Calculated properties

Formula  Case  Method  Manganese–fluorine Wiberg bond order (WBO)  Lowest Mn–O(H2O) WBI  Greatest Mn–Ow Wiberg index among the water ligands
aqueous [MnF(H2O)5]⁺  octahedral, sextet  ωB97M-V/SMD//B3LYP-D4 with no outer waters  0.27  0.13  0.14